r2SCAN+D4 gives spinel CdCr2O4 (space group #227) a spin moment of Cr of 2.43 μB.
HSEsol predicts that Cr2SiO4 (space group Fddd) has a spin moment of Cr of 2.97 μB.